{"formula": "C11b HfPd2", "xc": "PET-OMAD-S (machine-learned potential)", "shear modulus (VRH average) [GPa]": 49.01, "VRH-averaged elastic modulus E [GPa]": 133.7, "second-order elastic constant C11 [GPa]": 195.3, "second-order elastic constant C12 [GPa]": 168.2, "second-order elastic constant C13 [GPa]": 124.6, "second-order elastic constant C33 [GPa]": 251.6}
{"formula": "rock-salt BaTe", "sg": "Fm-3m", "xc": "DFT-PBEsol", "shear modulus (VRH average) [GPa]": 17.84, "VRH-averaged elastic modulus E [GPa]": 45.16, "second-order elastic constant C11 [GPa]": 78.39, "second-order elastic constant C12 [GPa]": 8.99, "second-order elastic constant C44 [GPa]": 11.04}
{"formula": "α-CsCl", "sg": "Pm-3m", "xc": "DFT-PBEsol", "shear modulus (VRH average) [GPa]": 10.85, "VRH-averaged elastic modulus E [GPa]": 27.23, "second-order elastic constant C11 [GPa]": 37.60, "second-order elastic constant C12 [GPa]": 8.99, "second-order elastic constant C44 [GPa]": 9.01, "polycrystalline Poisson's ratio ν (Hill average)": 0.255, "measured": "shear modulus = 10 GPa (cubic, 293 K, polycrystal average from single-crystal data), Young's modulus = 25 GPa (cubic, polycrystal, 293 K), C11 = 36.44 GPa (single crystal, 298 K), C12 = 8.8 GPa (cubic, 298 K), C44 = 8.063 GPa (300 K), Poisson's ratio = 0.266 (CsCl type, 298 K, Hill average from single-crystal constants, ultrasonic pulse)"}
{"formula": "alpha-LiGaO2", "xc": "PET-OMAD-S (machine-learned potential)", "shear modulus (VRH average) [GPa]": 75.29, "VRH-averaged elastic modulus E [GPa]": 189.5, "second-order elastic constant C11 [GPa]": 325.9, "second-order elastic constant C12 [GPa]": 97.94, "second-order elastic constant C13 [GPa]": 37.58, "second-order elastic constant C33 [GPa]": 218.4}